compound & symmetry & functional & θ$_D$ from the mean sound velocity [K] \\
\hline
lanthanum lutetium oxide (LaLuO$_3$) & P3m1 & DFT-PBEsol & 266.4 \\
W$_2$RuPt & P4/mmm & DFT (LDA) & 429.8 \\
ZnBe4Se2Te3 & I-4m2 & DFT-PBEsol & 332.2 \\
Li2Ba2PAs & P-6m2 & DFT-PBEsol & 295.5 \\
Ga$_6$NP$_4$As & R3 & MACE-MPA-0+D3(BJ) (machine-learned potential) & 364.1 \\
YLuSbTe & C2/m & PET-OMAD-S (machine-learned potential) & 171.1 \\
Sc$_3$AlSi$_2$ & Immm & DFT-PBEsol & 555.8 \\
Na$_2$Li$_2$BaP$_2$ & R-3m & DFT-PBEsol & 365.1 \\